Calculated properties

formula, system, functional, remark, overall reaction energy per atom removed [eV]
fluorinated (110)-oriented rutile SnO2 with a surface fluorine concentration of 9.3 atoms nm⁻², "reaction Sn* + 4 F* + SiI4(g) → Sn vacancy + SnF3I(g) + SiFI3(g) at a top Sn atom (originally bonded to 5 O and 1 F), surface area of 1.29 nm² per cell", r²SCAN+rVV10, this method missed its lab check on which materials etch; sensitive to the slab's thickness, 4.63